Computed values

Within PBEsol on HSE06 geometries, a substitutional zirconium atom in carbon (#227) (charge -1, spin 1/2, about D2d symmetry, nucleus: C with 4 C at 1.53 to 1.55 Å, 4.38 Å from the atom with the most spin, mean of 8 alike) is found to have an isotropic ¹³C hyperfine coupling constant of 10.1 MHz, an axial component b of the carbon-13 hyperfine tensor (A∥ = a + 2b) of 0.28 MHz and a spin density integrated over the atom's Voronoi cell of 0.003 electrons.
Within PBEsol on HSE06 geometries, Mg on Si's site next to Sc on Si's site in 4H-SiC (P63mc) (4H polytype, charge +1, spin 2, on the hexagonal site of Si and the quasi-cubic site of Si, about Cs symmetry, nucleus: C with 3 Si at 1.85 to 1.86 Å and 1 Mg at 2.15 Å, 6.63 Å from the atom with the most spin) (remark: the ground state is unsure; not a gapped ground state in this method) is found to have an isotropic ¹³C hyperfine coupling constant of 6.50 MHz, an axial component b of the carbon-13 hyperfine tensor (A∥ = a + 2b) of 6.77 MHz and a spin density integrated over the atom's Voronoi cell of 0.324 electrons.